Simulation summary

hybrid DFT (HSE06) gives Ba substituting for Rb in RbBS3 (P21/c) (1 in 8) a lattice constant a of 7.143 Å, a lattice constant b of 11.93 Å, a lattice constant c of 5.854 Å, a mean distance from the doped site to its 11 nearest neighbours of 3.506 Å and a change in volume per atom of -1.101 %.

BLYP gives a P_O center in Ti6O (No. 12) (on 1 of 4 sublattice sites) (remark: doubtful: it includes the strain energy of another functional's geometry) a substitution energy of 4.9 eV.

rev-vdW-DF2 gives Ti2Zn5Si (No. 55) a density of states within about 0.4 eV of the Fermi level of 0.385 states/eV per atom.

DFT (LDA) gives a slab model of the (110) surface of CaZnIn4 (~13 Å thick, indexed on the ordered crystal's axes, outermost Ca replaced by Mg) a density of states within about 0.2 eV of the Fermi level of 0.365 states/eV per atom.

PET-OMat-S (machine-learned potential) predicts that a (010)-oriented molybdenum diarsenide surface (No. 36) (film 11.7 angstroms in thickness) has a surface energy of 0.9 J/m2.

DFT (LDA) gives an Ag_Al[0] center (next to 8 Al and 4 Ti) in TiAgCuAl9 (No. 99) (24-atom supercell, referenced to the pure elements) (remark: doubtful: it includes the strain energy of another functional's geometry) a formation energy of 0.5 eV.

DFT (r2SCAN) predicts that a (11-20)-oriented SrHSBr surface (No. 186) (film 4.7 angstroms in thickness) has an electron affinity of 2.2 eV.

v2-sregTM predicts that a (10-10)-oriented Ca3Pt2In3 surface (No. 189) (film 19.1 angstroms in thickness) has a work function of 3.0 eV.

hybrid DFT (HSE06) predicts that a slab model of the (100) surface of HgTlCl (~9 Å thick, indexed on the ordered crystal's axes, outermost Cl replaced by I) has an ionization energy of 5.2 eV.

DFT (r2SCAN) predicts that a (11-20)-oriented Ga2AlBAs4 surface (No. 160) (film 9.6 angstroms in thickness) has an electron affinity of 4.3 eV.

PBEsol+D3(BJ) gives B1 indium monoarsenide a density of states within about 0.2 eV of the Fermi level of 0.575 states/eV per atom and a mean Fermi velocity of 8.473 10⁵ m/s.

hybrid DFT (HSE06) predicts that a (110)-oriented ScHfRhZn surface (No. 99) (film 4.6 angstroms in thickness) has a density of states within about 0.2 eV of the Fermi level of 0.668 states/eV per atom.

DFT (r2SCAN) predicts that a neutral La-on-Fe antisite (site 2 of 2) in CaLa3Fe4O12 (Pm) (40-atom cell, from the pure elements) (remark: doubtful: two programs disagree under PBEsol) has a formation energy of -1.5 eV.

DFT-PBEsol predicts that a (10-10)-oriented CaAu2In surface (No. 194) (film 8.1 angstroms in thickness) has a surface energy of 1.1 J/m2.

r²SCAN+D4 predicts that a Vac_O[0] center in LaCu2O4 (No. 88) (supercell of 28 atoms) has a density of states within about 0.4 eV of the Fermi level of 0.228 states/eV per atom, a spin polarisation near the Fermi level of 44.32 %, a net spin moment of the cell of 4 μB and a largest spin moment on one atom of 0.508 μB.

HSE12s gives La4Sn2O (I4/mmm) a calculated band gap of 0.0 eV.

DFT-PBEsol gives a neutral Al vacancy in SrMg6Al2 (P4/mmm) (72-atom cell) a density of states within about 0.4 eV of the Fermi level of 0.461 states/eV per atom.

hybrid DFT (HSE06) predicts that a Hf_Nb center (next to 7 Mo and 1 Nb) in Nb9Mo7 (No. 221) (on 1 of 18 sublattice sites) has a density of states within about 0.4 eV of the Fermi level of 0.697 states/eV per atom.

DFT (r2SCAN) gives the (11-20) surface of CsRbY2Se4 (P-6m2) (8.4 Å film) an electron affinity of 2.0 eV.

PET-OMat-S (machine-learned potential) predicts that an As_Sb center (site 2 of 3) in In5AlSb6 (No. 115) (on 1 of 24 sublattice sites) has a substitution energy of -0.2 eV.

sX-LDA predicts that Ba2CN2BrI (No. 8) has a calculated widest gap near the Fermi level of 4.467 eV and a calculated gap between filled and empty levels of 4.467 eV.

hybrid DFT (HSE06) gives a (0001)-oriented Ir3Al4 surface (No. 166) (film 6.7 angstroms in thickness) a calculated band gap of 0.0 eV.

DFT (LDA) predicts that CdZn3S3Se (No. 8) (remark: doubtful: it includes the strain energy of another functional's geometry) has a formation energy of -0.8 eV/atom.

hybrid DFT (HSE06) predicts that a (110)-oriented TiPtAu surface (No. 107) (film 7.1 angstroms in thickness) has a calculated band gap of 0.0 eV.